Calculated properties

[HSE06 on r2SCAN geometries] amorphous In-Ga-Zn oxide (In:Ga:Zn = 3:2:1), O atom (bonded to 2 In and 1 Zn; to 2 In, 1 Ga and 1 Zn without the defect; 3.72 Å from the defect) at an O vacancy (charge +2; the missing O was bonded to 2 In, 1 Ga and 1 Zn; nearest metals Ga at 2.0 Å, In at 2.1 Å, Zn at 2.2 Å, In at 2.2 Å and In at 3.4 Å) (remark: such values missed their lab check; a learned potential made the glass): ¹⁷O NMR quadrupolar coupling parameter C_Q = 3.45 MHz
[DFT (r2SCAN)] In-Ga-Zn oxide (amorphous, 1:3:6 metal atomic ratio), O atom (bonded to 2 In and 2 Zn; 2.84 Å from the defect) at interstitial H (charge -1; as H on metal; nearest metals In at 1.8 Å, Zn at 1.9 Å, Zn at 2.5 Å, Zn at 3.0 Å and Zn at 3.0 Å) (remark: such values missed their lab check; a learned potential made the glass; usually not the lowest form at this charge): ¹⁷O NMR quadrupolar coupling parameter C_Q = -2.43 MHz, asymmetry η_Q of the quadrupole coupling tensor = 0.12